DFT results

Within PBE, PtAu [P4/mmm] (-0.5% biaxial strain in the (110) plane) is found to have a frequency of the lowest Γ-point optical mode (negative values denote imaginary frequencies) of 94.02 cm⁻¹.